{"compound": "Hf2Ta5N7", "space_group": "C2/m, No. 12", "method": "PBE", "ΔEf [eV/atom]": -1.08}
{"compound": "Sm3Fe3B2C3", "space_group": "P63/mmc", "method": "PBE", "ΔEf [eV/atom]": 0.07}
{"compound": "Mn4FeNi5", "space_group": "P4/mmm", "method": "r2SCAN", "remark": "doubtful: it includes the strain energy of another functional's geometry", "ΔEf [eV/atom]": -0.22}
{"compound": "Sr2SnRuO6", "space_group": "I4/m", "method": "LDA", "remark": "doubtful: it includes the strain energy of another functional's geometry", "ΔEf [eV/atom]": -2.36}
{"compound": "Sn2MgO3", "space_group": "Cmm2, No. 35", "method": "RPBE", "remark": "doubtful: it relaxed to a cell whose proportions differ from the given one's by over 8%", "ΔEf [eV/atom]": -1.47}
{"compound": "GaSbSTe2", "space_group": "Pm", "method": "r2SCAN", "remark": "doubtful: it includes the strain energy of another functional's geometry", "ΔEf [eV/atom]": -0.23}
{"compound": "InCuO", "space_group": "Cmme", "method": "MACE-MPA-0 (machine-learned potential)", "ΔEf [eV/atom]": -0.54}
{"compound": "MoReS4", "system": "two-dimensional (2D) nanosheet", "method": "PBEsol", "ΔEf [eV/atom]": -0.65}
{"compound": "Ta2Nb4AsP5", "space_group": "Imm2, No. 44", "method": "vdW-DF-cx", "remark": "doubtful: it includes the strain energy of another functional's geometry", "ΔEf [eV/atom]": -0.97}
{"compound": "ZrSiO4", "space_group": "F-43m", "method": "PBEsol", "ΔEf [eV/atom]": -3.06, "lab value": "ZrSiO4 (zircon, I41/amd): formation enthalpy -2023.8 kJ/mol (298 K)"}
{"compound": "Si5C3Ge2", "space_group": "R3m, No. 160", "method": "LDA", "ΔEf [eV/atom]": 0.11}
{"compound": "GeSiCSn", "space_group": "R3m", "method": "LAK", "remark": "doubtful: it includes the strain energy of another functional's geometry", "ΔEf [eV/atom]": 0.59}